Computed values

| crystal | symmetry | method | ωp [eV] | Fermi velocity vF (rms) [×10⁵ m/s] | interconnect figure of merit ρλ [×10⁻¹⁶ Ω m²] | plasma frequency along the direction where it is lowest [eV] | ħω_p (max) [eV] | figure of merit ρλ along the optimal transport axis [×10⁻¹⁶ Ω m²] |
|---|---|---|---|---|---|---|---|---|
| BaRhIn3Sn | No. 51 | r2SCAN | 3.30 | 5.95 | 27.9 | 3.00 | 3.61 | 24.1 |